Calculated properties

* Fe2Co4AlSi (space group P4/mmm, no. 123): r2SCAN meta-GGA ρ_calc 7.50 g/cc, ΔE vs. competing phases -7 meV per atom, energy of cohesion 4.99 eV/atom, electronic density of states at the Fermi level N(EF) 0.17 per eV per atom
* Bi2Ni2S5 (space group P3, no. 143): r2SCAN+rVV10 ρ_calc 6.08 g/cc, ΔE vs. competing phases 61 meV per atom, energy of cohesion 3.78 eV/atom, electronic density of states at the Fermi level N(EF) 0.09 per eV per atom